Simulation summary

Compound & Space group & System & Theory & Result \\
\hline
NiAs-type TiS & - & F_S, 1-in-18 replacement & HSE & ΔE_sub 0.16 eV \\
Nb2Co3Ge(10-10) & P6_3/mmc, #194 & 12.6 Å thick film & r²SCAN & mean nearest-neighbour distance 2.420 Å; film thickness (nucleus to nucleus) 11.25 Å; minimum nearest-neighbour distance 2.207 Å \\